Q: What does DFT-PBEsol give for silicon-doped Hf0.5Zr0.5O2, antipolar orthorhombic phase (Pbca), dopant concentration 6.25% of cation sites (fully relaxed Hf15Zr15Si2O64 supercell, one special quasi-random structure) (remark: not checked against measurements)?
A: The energy difference from the polar Pca2_1 phase, E − E(Pca2_1) is 14.7 meV per formula unit.

Task: estimate the HSE06 on r²SCAN+rVV10 geometries result for monoclinic Hf0.5Zr0.5O2, space group P21/c, doped with strontium (9.38% of cation sites) and containing 4.69% compensating oxygen vacancies (fully relaxed Zr15Hf14Sr3O61 supercell, one special quasi-random structure) (remark: not checked against measurements).
Answer: energy difference from the polar Pca2_1 phase, E − E(Pca2_1) -35.3 meV per formula unit

Q: What does DFT-r2SCAN give for antipolar Pbca ZrO2 co-doped with 3.12% La and 3.12% Gd on the cation sublattice and charge-compensated by 1.56% vacancies on the O sublattice (fully relaxed Zr30LaGdO63 supercell, one special quasi-random structure) (remark: not checked against measurements)?
A: The energy difference from the polar Pca2_1 phase, E − E(Pca2_1) is -8.6 meV per formula unit.

Task: estimate the DFT (LDA) result for scandium and tantalum co-doped Hf0.5Zr0.5O2, antipolar orthorhombic phase (Pbca), at 3.12% and 3.12% of cation sites, respectively (fully relaxed Hf15Zr15ScTaO64 supercell, one special quasi-random structure) (remark: not checked against measurements).
Answer: energy difference from the polar Pca2_1 phase, E − E(Pca2_1) -15.9 meV per formula unit

Q: What does r²SCAN+rVV10 give for monoclinic Hf0.5Zr0.5O2 (P21/c) with Y on 6.25% of its metal sites, 1.56% of its O sites vacant as charge compensation and an extra 3.12% vacant without it (fully relaxed Hf15Zr15Y2O61 supercell, one special quasi-random structure) (remark: not checked against measurements; a structure wasn't relaxed in its final electronic state; an electronic state is unsure)?
A: The energy difference from the polar Pca2_1 phase, E − E(Pca2_1) is -19.0 meV per formula unit.

Task: estimate the HSE06 on r²SCAN+rVV10 geometries result for Zn-doped tetragonal (P42/nmc) ZrO2 with Zn on 9.38% of cation sites and compensating vacancies on 4.69% of O sites (fully relaxed Zr29Zn3O61 supercell, one special quasi-random structure) (remark: the same calculation in r2SCAN+rVV10 missed its lab check; the tetragonal cell is distorted, and is tetragonal only on average).
Answer: energy difference from the polar Pca2_1 phase, E − E(Pca2_1) -50.1 meV per formula unit

Task: estimate the HSE06 on r²SCAN+rVV10 geometries result for monoclinic (P21/c) ZrO2 with Y on 6.25% of the cation sites and Nb on 6.25% of the cation sites (stress-free, one quasi-random Zr28Y2Nb2O64 cell) (remark: not checked against measurements).
Answer: energy difference from the polar Pca2_1 phase, E − E(Pca2_1) -54.0 meV per formula unit

Q: What does r²SCAN+rVV10 give for P42/nmc Hf0.5Zr0.5O2 containing 6.25 cation% La, 6.25 cation% Al and compensating vacancies on 3.12% of O sites (fully relaxed Hf14Zr14La2Al2O62 supercell, one special quasi-random structure) (remark: this method missed its lab check; the polar phase is strongly distorted; the tetragonal cell is distorted, and is tetragonal only on average)?
A: The energy difference from the polar Pca2_1 phase, E − E(Pca2_1) is -36.0 meV per formula unit.